{"compound": "Rb6HgS4", "space_group": "P6_3mc, #186", "system": "S-site N (NS) (8-fold site), site fraction 1/16", "method": "LDA", "total magnetic moment per cell [μ_B]": 1, "largest local spin magnetic moment μ_spin [μ_B]": 0.911}
{"compound": "LiBC4N4", "space_group": "P-43m, #215", "system": "B-site Ge (GeB), site fraction 1/4", "method": "r2SCAN", "total magnetic moment per cell [μ_B]": 1, "largest local spin magnetic moment μ_spin [μ_B]": 0.044}
{"compound": "Zn3Sn2O7", "space_group": "Cmc21", "system": "neutral Sn vacancy, 48-atom cell", "method": "PBEsol", "remark": "doubtful: the moment doesn't fit the electron count, so bands are partly filled on this k-mesh", "total magnetic moment per cell [μ_B]": 3.779, "largest local spin magnetic moment μ_spin [μ_B]": 0.440}
{"compound": "bridgmanite (MgSiO3)", "space_group": "Pnma", "system": "Hf substituting for Mg, 1 in 8", "method": "TM", "remark": "doubtful: the moment doesn't fit the electron count, so bands are partly filled on this k-mesh", "total magnetic moment per cell [μ_B]": 1.213, "largest local spin magnetic moment μ_spin [μ_B]": 0.677}
{"compound": "CmO2", "space_group": "Fm-3m, #225", "system": "O-site Cl (ClO), site fraction 1/16", "method": "TM", "total magnetic moment per cell [μ_B]": 49, "largest local spin magnetic moment μ_spin [μ_B]": 6.196}
{"compound": "K3CuC4N4", "space_group": "R3c, #161", "system": "neutral interstitial K (K(i)), calculated in a cell of 48 atoms", "method": "LDA", "total magnetic moment per cell [μ_B]": 0.992, "largest local spin magnetic moment μ_spin [μ_B]": 0.040}
{"compound": "stannite Cu2ZnSiS4", "system": "Zn-site In (InZn), site fraction 1/4", "method": "PBEsol", "remark": "doubtful", "total magnetic moment per cell [μ_B]": 0.108, "largest local spin magnetic moment μ_spin [μ_B]": 0.025}
{"compound": "chalcopyrite ZnSnAs2", "space_group": "I-42d, #122", "system": "Zn-site Ta (TaZn), site fraction 1/8", "method": "AK13", "remark": "doubtful: the moment doesn't fit the electron count, so bands are partly filled on this k-mesh", "total magnetic moment per cell [μ_B]": 1.665, "largest local spin magnetic moment μ_spin [μ_B]": 1.110}
{"compound": "CuGeO3", "system": "neutral Cu vacancy defect (VCu) in a sheet, calculated in a cell of 30 atoms", "method": "r2SCAN+rVV10", "remark": "not the ground state", "total magnetic moment per cell [μ_B]": 3, "largest local spin magnetic moment μ_spin [μ_B]": 0.655}
{"compound": "tetragonal perovskite KMnF3", "space_group": "I4/mcm, #140", "system": "Mn-site Ga (GaMn), site fraction 1/8", "method": "r2SCAN", "total magnetic moment per cell [μ_B]": 4, "largest local spin magnetic moment μ_spin [μ_B]": 4.385}
{"compound": "Mn2InTaO6", "space_group": "R3, #146", "system": "In-site Pb (PbIn), site fraction 1/4", "method": "r2SCAN+rVV10", "total magnetic moment per cell [μ_B]": 1, "largest local spin magnetic moment μ_spin [μ_B]": 4.319}
{"compound": "InTe", "system": "neutral In vacancy defect (VIn) in a sheet, calculated in a cell of 36 atoms", "method": "PBEsol", "total magnetic moment per cell [μ_B]": 0.999, "largest local spin magnetic moment μ_spin [μ_B]": 0.033}